Computed values

alpha-quartz SiO2 (P3221), Mg on Si's site next to interstitial Na by DFT-HSE06 (remark: shallow levels aren't counted) => lowest stable q -1 e
Ti₂FeNiSb₂ (No. 160), (101̄1) face, Fe-terminated, with Ti beneath by DFT-r2SCAN => workfunction 3.48 eV
C5H6N3NaO7 (P21/m), (101) surface, ending in Na over H2N, from the bulk band edges by r2SCAN+rVV10 => electron affinity (EA) 4.24 eV
InN (F-43m), (100) surface, ending in half a plane of In over N by DFT-r2SCAN => vertical relaxation of surface indium (negative towards the centre of the slab) -0.54 Å
GaAl₄P₅ (No. 44), O_{P} center, Wyckoff position 4d (0, 0.1, 0.75) by DFT-HSE06 => (+1/0) charge transition level above the VBM 1.64 eV, (+1/0) charge transition level below the CBM 0.64 eV, (0/−1) charge transition level above the VBM 1.75 eV, (0/−1) charge transition level below the CBM 0.52 eV
LiTlS (No. 129), Ni_{Li} center, at the allowed chemical potentials that minimize its formation energy by r2SCAN+rVV10 with HSE06 band edges => ΔEf(q = +3) with the Fermi energy at the VBM -0.45 eV, ΔEf(q = +2) with the Fermi energy at the VBM -0.97 eV, ΔEf(q = +1) with the Fermi energy at the VBM -0.66 eV, ΔEf(q = 0) with the Fermi energy at the VBM 0.48 eV, ΔEf(q = -1) with the Fermi energy at the VBM 1.97 eV
Cd3BeS4 (P-43m), S on Cd's site by r2SCAN with HSE06 band edges (remark: further charges may be stable) => unpaired electron number in the q = +2 state 0.00, unpaired electron number in the q = +1 state 1, unpaired electron number in the q = 0 state 0.00, unpaired electron number in the q = -2 state 0.00
Ba₂ZnF₆ (No. 139), small electron polaron by DFT-r2SCAN => polaron binding energy 1.12 eV, level position below the CBM 4.07 eV, structural distortion energy ΔE_dist 2.87 eV, migration barrier 0.84 eV
Sm(IO₃)₃ (No. 14), hole self-trapping by DFT-r2SCAN => polaron binding energy 0.79 eV, height of the level above the top of the valence band 2.33 eV, structural distortion energy ΔE_dist 1.54 eV
Zn2SnSiAs4 (I-4), Al on Si's site by r2SCAN with HSE06 band edges => (0/−1) charge transition level above the VBM 0.02 eV, (0/−1) charge transition level below the CBM 1.34 eV
1T-ZrSe₂, Br_{Se} center by DFT-HSE06 (remark: further charges may be stable) => (+1/0) charge transition level above the VBM 0.96 eV, (+1/0) charge transition level below the CBM 0.00 eV
SbS₂ (No. 12), (110) face, Sb-terminated, with SbS beneath by r2SCAN+rVV10 => half the trace of the surface stress tensor (tensile positive) 0.2 N/m
DyAsTe (Pnma), (001) surface, ending in Dy over Te by DFT-r2SCAN (remark: 4f levels left out) => unoccupied surface-state position below the conduction band edge 0.13 eV, half the trace of the surface stress tensor (tensile positive) 0.1 N/m
Li₄PbO₄ (No. 63), (110) face, Li-terminated, with 2 Li beneath, from the bulk band edges by DFT-HSE06 => ionisation energy 6.08 eV
NaBeB₃O₆ (No. 33), (110) face, O-terminated, with Na beneath by DFT-r2SCAN => offset of occupied surface levels above the VB edge 2.22 eV, half the trace of the surface stress tensor (tensile positive) -1.1 N/m
sapphire (Al₂O₃), Ta_{Al} center, at the allowed chemical potentials that minimize its formation energy by r2SCAN with HSE06 band edges => ΔEf(q = +2) with the Fermi energy at the VBM -6.00 eV, ΔEf(q = 0) with the Fermi energy at the VBM 4.13 eV, ΔEf(q = -1) with the Fermi energy at the VBM 10.99 eV, ΔEf(q = -2) with the Fermi energy at the VBM 18.86 eV, ΔEf(q = -3) with the Fermi energy at the VBM 27.40 eV, ΔEf(q = -4) with the Fermi energy at the VBM 35.87 eV